Computed values

## a-InGaZnO (In:Ga:Zn = 3:1:2), In atom (bonded to 5 O and 1 H; to 6 O without the defect; 2.04 Å from the defect) at an O vacancy holding one H (charge +1; as H on metal; the missing O was bonded to 1 In and 2 Zn; nearest metals Zn at 1.9 Å, Zn at 2.0 Å, In at 2.1 Å, In at 3.3 Å and Ga at 3.4 Å)
r2SCAN meta-GGA results
remark: such values missed their lab check, which had only other elements; a learned potential made the glass; the sign means little, as η is near 1
quadrupole coupling constant C_Q of ¹¹⁵In: 49 MHz
η (EFG): 0.99

## a-InGaZnO₄ (low density, 5.24 g/cc), In atom (bonded to 5 O; to 6 O without the defect; 3.37 Å from the defect) at an O vacancy with one H 3.9 Å away (charge -1; as H on metal; the missing O was bonded to 2 In and 1 Ga; the metals nearest to the vacant site are In at 1.6 Å, In at 2.0 Å, In at 2.9 Å, In at 3.5 Å and Ga at 3.5 Å)
HSE06 on r2SCAN geometries results
remark: such values missed their lab check, which had only other elements; a learned potential made the glass; metals trap two of the electrons, and in HSE06 such forms are almost never as stable as charge +1
quadrupole coupling constant C_Q of ¹¹⁵In: 298 MHz